Calculated properties

HSE06 predicts that the (101) surface of tetragonal La$_{4}$Sc (space group I4/mmm, #139) (film 3.6 angstroms in thickness) has an E$_{vac}$ − E$_{F}$ of 2.98 eV. r²SCAN predicts that the (100) surface of orthorhombic Au$_{2}$Ag (space group Cmcm, #63) (film 8.2 angstroms in thickness) has an E$_{vac}$ − E$_{F}$ of 4.65 eV. HSE06 gives the (010) surface of Sc3Mn2PdGe3 (space group Amm2) (22.5 Å film) (remark: not the ground state; doubtful) an E$_{vac}$ − E$_{F}$ of 3.46 eV. TASK gives the (100) surface of BaLaSi2 (space group Cmcm) (11.4 Å film) an E$_{vac}$ − E$_{F}$ of 2.63 eV. r²SCAN gives a (11-20)-oriented film of TiV$_{2}$C$_{2}$ (~7 Å thick, indexed on the ordered crystal's axes, outermost Ti replaced by Zr) (remark: doubtful) an E$_{vac}$ − E$_{F}$ of 3.33 eV. r2SCAN+SOC gives the (100) surface of tetragonal Ag$_{2}$CuInSe$_{4}$ (space group I-42m, #121) (film 14.2 angstroms in thickness) an E$_{vac}$ − E$_{F}$ of 5.61 eV. PBEsol gives the (100) surface of tetragonal EuCuOSe (space group P4/nmm, #129) (film 5.9 angstroms in thickness) an E$_{vac}$ − E$_{F}$ of 4.27 eV. r²SCAN predicts that the (100) surface of tetragonal Sc$_{2}$Pt$_{2}$In (space group P4/mbm, #127) (film 11.3 angstroms in thickness) has an E$_{vac}$ − E$_{F}$ of 3.45 eV. rev-vdW-DF2 predicts that the (110) surface of tetragonal BaPdP (space group I4$_{1}$md, #109) (film 12.4 angstroms in thickness) has an E$_{vac}$ − E$_{F}$ of 3.19 eV. HSE06 gives the (110) surface of tetragonal CaLa$_{5}$ (space group P4/mmm, #123) (film 5.1 angstroms in thickness) an E$_{vac}$ − E$_{F}$ of 2.67 eV. PBEsol gives the (110) surface of tetragonal Ca$_{3}$Mg$_{4}$Sc (space group P4/mmm, #123) (film 8.0 angstroms in thickness) an E$_{vac}$ − E$_{F}$ of 3.28 eV. HSE06 predicts that the (311) surface of alpha-Po (film 7.0 angstroms in thickness) has an E$_{vac}$ − E$_{F}$ of 4.80 eV. PBEsol predicts that the (101) surface of tetragonal ScCr$_{2}$Ga$_{4}$ (space group I4/mmm, #139) (film 11.8 angstroms in thickness) (remark: doubtful) has an E$_{vac}$ − E$_{F}$ of 4.70 eV. SG4 predicts that the (100) surface of orthorhombic ordered Sb$_{2}$Se$_{0.5}$Te$_{2.5}$ (space group Imm2, #44) (film 8.7 angstroms in thickness) has an E$_{vac}$ − E$_{F}$ of 4.09 eV. HSE06 gives the (001) surface of tetragonal Ti$_{2}$Co (space group I4/mmm, #139) (film 9.5 angstroms in thickness) (remark: doubtful) an E$_{vac}$ − E$_{F}$ of 3.98 eV. MS-PBEl predicts that the (0001) surface of hcp Ba (space group P6$_{3}$/mmc, #194) (film 10.7 angstroms in thickness) has an E$_{vac}$ − E$_{F}$ of 2.20 eV. Experiment gives Ba (Im-3m) a work function of 2.5 eV (approximate value, photoelectric).